DFT results

crystal, system, theory, remark, transition level above valence band of amorphous InGaZnO4 (+2/+1) [eV], transition level below conduction band of amorphous InGaZnO4 (+2/+1) [eV], transition level above valence band of amorphous SiO2 (+2/+1) [eV], transition level below conduction band of amorphous SiO2 (+2/+1) [eV]
model 2 of the a-SiO2/a-InGaZnO4 interface with a nearby oxygen vacancy, "5.7 Å into the amorphous SiO2 from interface 2, at a site bonded to 2 Si", HSE06, one site in one model; one charge is only metastable; not converged with the cell's size; this method missed its lab check, 2.80, -0.18, 3.84, 3.63